DFT results

Task: estimate the r²SCAN result for MgO2Sr (space group #62) (at 600 kelvin).
Answer: frequency below which heat is carried in 100 nm grains (50%) 102 cm-1 and frequency below which heat is carried in 100 nm grains (90%) 403 cm-1

Q: What does r2SCAN+rVV10 give for Cs4Pa3US12 (space group Im-3m) (at 600 K)?
A: The frequency below which heat is carried in 100 nm grains (50%) is 68 cm-1 and the frequency below which heat is carried in 100 nm grains (90%) is 129 cm-1.

Task: estimate the r²SCAN result for SrCa2SbN (space group P4/mmm) (at 600 K).
Answer: frequency below which heat is carried in 100 nm grains (50%) 86 cm-1 and frequency below which heat is carried in 100 nm grains (90%) 311 cm-1

Task: estimate the r2SCAN+rVV10 result for Ba3Si2As4 (space group C2/c) (at 300 K).
Answer: frequency below which heat is carried in 100 nm grains (50%) 48 cm-1 and frequency below which heat is carried in 100 nm grains (90%) 103 cm-1

Task: estimate the r2SCAN+U result for AgFeO2 (space group C2/c) (at 600 K).
Answer: frequency below which heat is carried in 100 nm grains (50%) 110 cm-1 and frequency below which heat is carried in 100 nm grains (90%) 275 cm-1

Q: What does r²SCAN give for Ca11Fe2N10 (space group #8) (at 600 kelvin)?
A: The frequency below which heat is carried in 100 nm grains (50%) is 67 cm-1 and the frequency below which heat is carried in 100 nm grains (90%) is 220 cm-1.

Q: What does r²SCAN give for La2O4SeSi (space group #57) (at 600 kelvin)?
A: The frequency below which heat is carried in 100 nm grains (50%) is 75 cm-1 and the frequency below which heat is carried in 100 nm grains (90%) is 449 cm-1.

Task: estimate the r²SCAN result for BeZnSi2P4 (space group I-4) (at 600 K).
Answer: frequency below which heat is carried in 100 nm grains (50%) 96 cm-1 and frequency below which heat is carried in 100 nm grains (90%) 229 cm-1

Task: estimate the r2SCAN+rVV10 result for Pb2HgO2I2 (space group C2/m) (at 600 K).
Answer: frequency below which heat is carried in 100 nm grains (50%) 37 cm-1 and frequency below which heat is carried in 100 nm grains (90%) 102 cm-1

Task: estimate the r2SCAN+rVV10 result for Cl2SiY2 (space group #164) (at 600 kelvin).
Answer: frequency below which heat is carried in 100 nm grains (50%) 78 cm-1 and frequency below which heat is carried in 100 nm grains (90%) 154 cm-1

Task: estimate the r²SCAN result for BaTiTeO6 (space group P-31c) (at 300 K).
Answer: frequency below which heat is carried in 100 nm grains (50%) 69 cm-1 and frequency below which heat is carried in 100 nm grains (90%) 235 cm-1

Task: estimate the r2SCAN+rVV10 result for Ba4S3Se (space group #65) (at 600 kelvin).
Answer: frequency below which heat is carried in 100 nm grains (50%) 52 cm-1 and frequency below which heat is carried in 100 nm grains (90%) 100 cm-1